First-principles data

Compound, Space group, System, Functional, Remark, CBM effective mass [m0]
triclinic SeS (selenium monosulfide), P1, "(001) in-plane biaxial strain of +3%, no out-of-plane cell relaxation", PBEsol+D3(BJ), -, 0.89
trigonal Al5 As4 In1 P2, P3m1, "(0001) biaxial strain, ε = -1.5%", PBEsol+SOC, -, 0.33
trigonal Al1 H6 K1 Ru1, P312, -, TASK, -, 0.88
monoclinic O6 Th1 Ti1 Zr1, Cm, -1.6% [100] uniaxial strain, DFT-PBEsol, doubtful, 2.75
monoclinic C6H9InF3NO, P2_1/c, -, vdW-DF-C09, -, 4.71
NaIn3As2S2, P-4m2, -, DFT (r2SCAN), -, 0.10
monoclinic C4H2N10O7, Pc, under 6 GPa pressure, r²SCAN+D3(BJ), doubtful, 3.53
palmierite-type Ba3Nb2O8, -, -, DFT-PBEsol, -, 0.43
trigonal B2 Ba1 Be2 Cd1 F2 O6, P-3, -, DFT-PBEsol, -, 0.63
rhombohedral Bi3 In1 Se6, R-3m, ordered R-3m structure with 17% unlike-atom pairs, optPBE-vdW, -, 0.16
monoclinic Ag1 Ca2 S4 Sc1, P2/m, -, DFT (r2SCAN), doubtful, 0.57
tetragonal Mg2 O3 Zn1, I4/mmm, "(100) in-plane biaxial strain of +1%, no out-of-plane cell relaxation", mBJ, -, 0.38
monoclinic ordered Ge0.125Si0.875, Cm, "(010) biaxial strain, ε = -1.6%", GFN1-xTB (tight binding), doubtful: the gap is so narrow that the bands may be inverted, 0.34
Cs2ScAlC4O12, P-1, -, SCAN, -, 1.91
tetragonal Al1 Hg2 Li1 Se4, I-4, -, TASK, -, 0.23
tetragonal Ca2 Ga1 O6 Ta1, I4/m, -, DFT-PBEsol, doubtful, 0.82
triclinic As3 Be2 Ge1 P1 Sn1, P1, -, DFT (r2SCAN), -, 0.33
monoclinic Li1 Lu1 S1 Se1, C2/m, -, DFT-PBEsol, -, 0.58
rhombohedral Al1 S3 Sc3 Se3, R3, -, DFT (r2SCAN), -, 0.91
In2TeSe, P3m1, -, sX-LDA, -, 0.08
tetragonal Ca2 S1 Sb2 Sr2, I4/mmm, sheared by +6.75% between the [001] and [110] axes, MS-PBEl, -, 0.29
Ag2AsOF5, Imm2, -, DFT-PBEsol, -, 0.53
monoclinic C2H8CdN2O4Te2, P2_1/c, under 8 GPa pressure, hybrid DFT (HSE06), doubtful, 1.16
CsMnBr3, P63/mmc, -, BEEF-vdW, not the ground state, 1.97
orthorhombic B2 Ga1 N2 P1, Fmm2, -, TASK, -, 0.37
LaNiO6I, P312, -, r²SCAN+rVV10, -, 0.82
monoclinic C6H18F2N2Pd, C2/m, -, rVV10, doubtful, 2.00
Mg2Ge2S3Se, R-3m, -, DFT-PBEsol, doubtful, 0.26
orthorhombic N3 Sc1 W1, Pmc2_1, -, DFT-PBEsol, -, 0.51
monoclinic C3 N6 Y2, C2/m, "uniaxially strained by +2% along [010], zero transverse strain", DFT-PBEsol, -, 0.79
monoclinic Cs3 F2 H4 K3, C2, -, DFT (LDA), doubtful, 0.68
rhombohedral Hg1 K1 N3 O6, R3, -, hybrid DFT (HSE06), doubtful: two programs disagree under PBEsol, 0.48